Calculated properties

## cubic Cs₃BiS₃ (No. 198)
r2SCAN+rVV10 results
volume per atom: 38.1 Å³ per atom

## NaScBi (I4/mmm)
r2SCAN+rVV10 results
magnetic moment per atom: 0.30 μB/atom

## monoclinic GeSi₁₄C₁₅ (No. 8), B_C defect
the study of a defect (r2SCAN+rVV10, along one configuration coordinate) results
RT width of the acceptor PL band: 0.34 eV
HR factor of the defect: 2.4

## orthorhombic YGe₃ (No. 63)
LDA results
bulk modulus: 89 GPa

## orthorhombic ordered GeTe₀.₅Se₀.₅ (No. 26), (013) facet
r2SCAN+rVV10 results
surface energy γ: 0.34 J m⁻²

## trigonal Mo₃Au₂N₂ (No. 164), (0001) facet
the study of adsorption in HSE06+D4 (starting from r2SCAN's structures) results
ΔE_ads(CO) at the HSE06-D4 level: -0.46 eV

## cubic AgWO₃ (No. 221), (111) facet
r²SCAN results
surface energy γ: 0.98 J m⁻²

## triclinic GdZr₇O₁₅F (No. 1)
r²SCAN results
shear modulus G: 81 GPa
Young's modulus E: 210 GPa

## BaGa4Se7 (Pc), (11-1) surface
r2SCAN+rVV10 results
surface energy γ: 0.52 J m⁻²

## rhombohedral BiSb₃Te₆ (No. 160)
r2SCAN+D4 results
surface V_Te formation energy: 0.69 eV

## NaBiO3 (Fddd), no spin
r2SCAN+rVV10 results
crystal density: 6.37 g cm⁻³
cohesive energy of the solid: 3.70 eV atom⁻¹
observed: NaBiO3 (R-3): density 6.5 g/cm³ (given as relative density)

## monoclinic Ti₃Al₇Ge₂ (No. 12)
r²SCAN results
shear modulus G: 94 GPa
Young's modulus E: 223 GPa

## orthorhombic iron(III) niobate (No. 51), ion: O, by: vacancy, directions: 1
a search for hops corrected in HSE06 (with a learned potential, which alone relaxed some or all structures) results
remark: here with no correction for the supercell's size
HSE06 migration energy for vacancy-mediated O diffusion along the most favorable pathway: 0.07 eV

## trigonal Bi₄Sb₂Te₃ (No. 164)
r2SCAN+D4 results
crystal density: 7.88 g cm⁻³
signed distance to the hull of all other phases (positive above): 5 meV atom⁻¹
DOS at the Fermi level: 0.06 per eV per atom

## monoclinic Pd₄Ag₃Hg (No. 12), (001) facet
RPBE results
energy of adsorption of OH (GGA-RPBE): 0.92 eV

## tetragonal LiMg₂AlF₈ (No. 113)
r²SCAN results
bulk modulus: 87 GPa

## tetragonal TiNi₁₄Si (No. 123)
r²SCAN results
largest site-resolved magnetic moment: 0.90 μ_B
volume magnetization μ_0M: 0.46 T
magnitude of the spin polarisation P at the Fermi energy: 72 %
energy advantage of parallel spin alignment over the best alternative arrangement: 45 meV per magnetic atom

## hexagonal HfTi₂C₂As (No. 194), rich: C
r²SCAN results
surface formation energy of the most favourable termination of the easiest face at the C-rich extreme: 1.87 J m⁻²
work function Φ for the most stable facet and termination at the C-rich limit: 4.30 eV

## HgIn2S4 (Fd-3m)
DD-r2SCANH with spin-orbit coupling results
bandgap difference (lowest direct − fundamental, DD-r2SCANH): 0.24 eV

## monoclinic Al₅O₆(AsO₄) (No. 10)
r²SCAN results
ΔH_f: -2.83 eV atom⁻¹

## orthorhombic Ni₂SiP (No. 62), spin-unpolarized
r²SCAN results
volume per atom: 12.3 Å³ per atom

## Ca2MgPt7P3 (I-4m2)
r²SCAN results
shear modulus G: 58 GPa
Young's modulus E: 154 GPa

## monoclinic ScTi₈O₆ (No. 13), (32-1) facet
r²SCAN results
surface energy γ: 1.61 J m⁻²

## monoclinic RhCuGa₂ (No. 4), (110) facet
r2SCAN+rVV10 results
surface energy γ: 1.72 J m⁻²